Simulation summary

wurtzite GaN [P6₃mc], Ir-for-Ga substitution, charge 0, spin 1, about Cs symmetry, nucleus: Ga with 4 N at 1.94 to 1.96 Å, 3.22 Å from the atom with the most spin, mean of 2 alike
functional: DD-PBE0 on HSE06 geometries
quadrupole coupling eQVzz/h of ⁶⁹Ga: 5.20 MHz
net spin on the atom (in its Voronoi cell): 0.009 electrons

beta-Ga₂O₃, complex of Li in an interstitial position and a Li-for-Ga substitution, charge 0, spin 1/2, on the Ga site with 4 O at a mean 1.84 Å, about C1 symmetry, nucleus: Ga with 4 O at 1.82 to 1.87 Å, 3.26 Å from the atom with the most spin
functional: PBEsol on HSE06 geometries
remark: a lower, rearranged state exists; the sign means little, as η is near 1
quadrupole coupling eQVzz/h of ⁶⁹Ga: 15.7 MHz